Calculated properties

Formula; Space group; Method; Result
CrO6Pb2Sb; C2/m; PET-OMat-S (machine-learned potential); compression modulus 148 GPa
C4SiTi2V; P3m1; DFT-PBEsol; "density of electronic states g(E) within roughly 0.2 eV on either side of the Fermi level 0.443 states/eV per atom; polycrystalline shear modulus in the Voigt-Reuss-Hill approximation 61.29 GPa; Young's modulus (Voigt–Reuss–Hill average) 166.1 GPa; elastic stiffness coefficient c11 298.4 GPa; elastic stiffness coefficient c12 145.5 GPa; elastic stiffness coefficient c13 144.8 GPa"